First-principles data

Crystal, Functional, Remark, Result
Sb adatom on a free-standing 1H-MoSe2 monolayer containing a single top-layer Se vacancy, RPBE on r²SCAN+rVV10 geometries, not checked against measurements, barrier to pass through the sheet from where it lands (from above) 6.42 eV; barrier to pass through the sheet from where it lands (from below) 3.60 eV
single Cr adatom on free-standing pristine monolayer h-BN under 4% biaxial tensile strain, RPBE on r²SCAN+rVV10 geometries, not checked against measurements; assumes that the spin changes freely, barrier to pass through the sheet from where it lands 4.77 eV
one Pd adatom on freestanding monolayer h-BN with a ring vacancy of six atoms whose 6 edge atoms each bear one H, RPBE on r²SCAN+rVV10 geometries, not checked against measurements; leaving the opening costs more, barrier to pass through the sheet from where it lands 0.03 eV
lone Sc atom on a substrate-free pristine 1T-ZrS2 single layer, HSE06+rVV10 on r²SCAN+rVV10 geometries, not checked against measurements; assumes that the spin changes freely, barrier to pass through the sheet from where it lands 2.79 eV
"Ta/1T-HfSe2 monolayer with one upper-face Se monovacancy (one Ta atom, no substrate)", r²SCAN+rVV10, not checked against measurements; may not be converged, barrier to pass through the sheet from where it lands (from above) 1.60 eV; barrier to pass through the sheet from where it lands (from below) 1.94 eV
"one Ru atom adsorbed on a freestanding 1H-MoS2 monolayer bearing one upper-surface V_S, at 4% biaxial tension", rev-vdW-DF2 on r²SCAN+rVV10 geometries, "not checked against measurements; from below, a trap on the path costs more to leave", barrier to pass through the sheet from where it lands (from above) 2.26 eV; barrier to pass through the sheet from where it lands (from below) 0.63 eV
one Pt atom on free-standing monolayer 1H-MoS2 with one Mo vacancy, rev-vdW-DF2 on r²SCAN+rVV10 geometries, not checked against measurements; a trap on the path costs more to leave; leaving the opening costs more, barrier to pass through the sheet from where it lands 0.00 eV
"Au/1T-HfSe2 monolayer with one upper-face Se monovacancy (one Au atom, no substrate)", HSE06+rVV10 on r²SCAN+rVV10 geometries, not checked against measurements, barrier to pass through the sheet from where it lands (from above) 3.79 eV; barrier to pass through the sheet from where it lands (from below) 0.75 eV
one Rh atom on substrate-free monolayer 1H-WS2 with a W-centred vacancy including three of its first-shell S atoms (cut from the top face), r²SCAN+rVV10, not checked against measurements; leaving the opening costs more, barrier to pass through the sheet from where it lands (from above) 0.87 eV; barrier to pass through the sheet from where it lands (from below) 0.87 eV
one Ta adatom on free-standing monolayer 1H-MoS2 with a 21.8° pentagon-heptagon tilt boundary containing Mo-Mo bonds, r²SCAN+rVV10, not checked against measurements; leaving the opening costs more, barrier to pass through the sheet from where it lands 0.97 eV; barrier to pass through the sheet from its deepest site 1.13 eV
one Zn atom on free-standing pristine monolayer 1T-HfSe2, r²SCAN+rVV10, not checked against measurements; may not be converged, barrier to pass through the sheet from where it lands 2.65 eV
"isolated Cu atom on suspended defect-free graphene, strained 2% biaxially in tension", RPBE on r²SCAN+rVV10 geometries, not checked against measurements, barrier to pass through the sheet from where it lands 8.27 eV
one Cd atom on unsupported perfect graphene, HSE06+rVV10 on r²SCAN+rVV10 geometries, not checked against measurements, barrier to pass through the sheet from where it lands 13.50 eV
"one Rh atom adsorbed on a freestanding 1H-MoS2 monolayer bearing one upper-surface V_S, at 2% biaxial tension", RPBE on r²SCAN+rVV10 geometries, not checked against measurements, barrier to pass through the sheet from where it lands (from above) 3.79 eV; barrier to pass through the sheet from where it lands (from below) 2.27 eV
isolated strontium atom on a free-standing hexagonal BN monolayer with a single nitrogen vacancy, RPBE on r²SCAN+rVV10 geometries, not checked against measurements, barrier to pass through the sheet from where it lands (from above) 5.91 eV; barrier to pass through the sheet from where it lands (from below) 5.91 eV
one Ru atom on free-standing monolayer h-BN with a four-atom hole (one N and its three neighbours) whose 6 rim atoms are replaced by O, r²SCAN+rVV10, not checked against measurements; the top is a crossing of two electronic states; assumes that the spin changes freely, barrier to pass through the sheet from where it lands 0.76 eV
lone silver (Ag) atom on free-standing monolayer hexagonal BN with a single B vacancy whose 3 surrounding atoms are O-substituted, r²SCAN+rVV10, not checked against measurements, barrier to pass through the sheet from where it lands 3.61 eV
"isolated Mo atom on suspended defect-free graphene, strained 6% biaxially in tension", r²SCAN+rVV10, not checked against measurements; assumes that the spin changes freely, barrier to pass through the sheet from where it lands 3.33 eV
lone copper atom on a free-standing one-layer h-BN membrane with a 21.8° pentagon/heptagon tilt grain boundary of the B-B bonded type, RPBE on r²SCAN+rVV10 geometries, not checked against measurements, barrier to pass through the sheet from where it lands (from above) 3.29 eV; barrier to pass through the sheet from where it lands (from below) 2.72 eV
single Pb atom on free-standing ML 1H-MoS2 with one empty S column, r²SCAN+rVV10, not checked against measurements, barrier to pass through the sheet from where it lands 4.55 eV
one Li atom on free-standing monolayer 1H-TaS2 with O in place of one S of the upper face, r²SCAN+rVV10 on rev-vdW-DF2 geometries, "not checked against measurements; noisy, as this method makes the sheet falsely magnetic", barrier to pass through the sheet from where it lands (from above) 4.23 eV; barrier to pass through the sheet from where it lands (from below) 4.07 eV
single Mg atom on suspended h-BN monolayer with a tetravacancy centred on one N whose 6 edge atoms are substituted by O, RPBE on r²SCAN+rVV10 geometries, not checked against measurements; the saddle is unconfirmed, barrier to pass through the sheet from where it lands 1.30 eV
"one Ni atom on free-standing pristine monolayer 1H-MoS2, at 6% biaxial tension", r²SCAN+rVV10, not checked against measurements, barrier to pass through the sheet from where it lands 1.46 eV
"one Ru atom on free-standing monolayer 1T-HfS2 with two S vacancies, one in each face and as close as they can be", rev-vdW-DF2 on r²SCAN+rVV10 geometries, not checked against measurements; leaving the opening costs more, barrier to pass through the sheet from where it lands 1.34 eV